{"compound": "low-density amorphous structure of InGaZnO4 at 5.24 grams per cubic centimetre", "system": "O atom (bonded to 1 In, 1 Ga and 2 Zn; 2.96 Å from the defect) at interstitial H (charge -1; as a hydroxyl; nearest metals Zn at 2.5 Å, In at 2.7 Å, Zn at 2.7 Å, Ga at 3.0 Å and Zn at 3.2 Å)", "method": "r2SCAN", "remark": "such values missed their lab check; a learned potential made the glass; metals trap two of the electrons, and in HSE06 such forms are almost never as stable as charge +1; includes a lasting rearrangement of the glass", "NQCC C_Q for ¹⁷O [MHz]": -2.88, "quadrupolar asymmetry parameter η_Q": 0.56}